Computed values

Task: estimate the ωB97X-D3(BJ) result for gaseous As(O)H⁻ (doublet, anion of: hydridooxoarsenic).
Answer: q$_{Hirshfeld}$(As) -0.30 e, q$_{Hirshfeld}$(O) -0.57 e, q$_{Hirshfeld}$(H) -0.13 e, Hirshfeld ρ$_{s}$(As) 0.68, Hirshfeld ρ$_{s}$(O) 0.30 and Hirshfeld ρ$_{s}$(H) 0.03

Task: estimate the ωB97X-D3(BJ) result for gaseous As(NH2)⁻ (doublet, anion of: amidoarsenic).
Answer: q$_{Hirshfeld}$(As) -0.74 e, Hirshfeld partial charge on the amido ligand -0.26 e, Hirshfeld ρ$_{s}$(As) 0.88 and net spin population on the amido moiety in the Hirshfeld scheme 0.12

Q: What does ωB97X-D3(BJ) give for gaseous AsH2(OMe)⁻ (doublet, anion of: methoxyarsine) (remark: the ion is at best metastable)?
A: The q$_{Hirshfeld}$(As) is -0.29 e, the Hirshfeld charge per terminal H on the central As atom is -0.07 e, the charge on the MeO ligand from Hirshfeld population analysis is -0.58 e, the Hirshfeld ρ$_{s}$(As) is 0.71, the Hirshfeld spin density on each terminal H of the central As atom is 0.03 and the Hirshfeld spin on the OMe ligand is 0.23.

Task: estimate the ωB97X-D3(BJ) result for gaseous AsCl2(OEt)⁻ (doublet, anion of: dichloro(ethoxy)arsine).
Answer: q$_{Hirshfeld}$(As) 0.18 e, Hirshfeld partial charge on each chlorine atom -0.46 e, Hirshfeld group charge q(OEt) -0.26 e, Hirshfeld ρ$_{s}$(As) 0.78, Hirshfeld N$_{α}$ − N$_{β}$ for each Cl atom 0.07 and Hirshfeld ρ$_{spin}$(OEt) 0.08

Task: estimate the ωB97X-D3(BJ) result for gaseous AsH2(NEt2)⁺ (doublet, cation of: (diethylamino)arsine) (remark: the ion is at best metastable).
Answer: q$_{Hirshfeld}$(As) 0.37 e, Hirshfeld charge per terminal H on the central As atom 0.03 e, stockholder (Hirshfeld) charge of the diethylamido ligand 0.56 e, Hirshfeld ρ$_{s}$(As) 0.12, Hirshfeld spin density on each terminal H of the central As atom 0.03 and NEt2 Hirshfeld spin population 0.82